Calculated properties

formula, symmetry, functional, result
Ga2 Ni5 Sb1, No. 139, r2SCAN, lightness (L*) 78; a* value 1; b* (CIELAB color) 12; CIELAB chroma 12
La4 O9 Zn3, No. 62, r2SCAN, me* 0.95 m_e